Calculated properties

We ran PET-MAD-S 1.6 (machine-learned potential) on Al5P4Sb in R3m (in the unit cell of Al5As4Sb) (remark: without LO-TO splitting) and found that its maximum zone-center phonon frequency (no LO-TO splitting) is 430 cm^-1.
We ran r2SCAN+D3(BJ)-ATM on CsLuS2 in P6_3/mmc (remark: without LO-TO splitting) and found that its maximum zone-center phonon frequency (no LO-TO splitting) is 293 cm^-1.
When WPt2S2Se4 in P3m1 is calculated with rVV10 (remark: without LO-TO splitting), the maximum zone-center phonon frequency (no LO-TO splitting) is 304 cm^-1.
We ran DFT-r2SCAN on BaCuZn2 in R-3m (remark: without LO-TO splitting) and found that its maximum zone-center phonon frequency (no LO-TO splitting) is 190 cm^-1.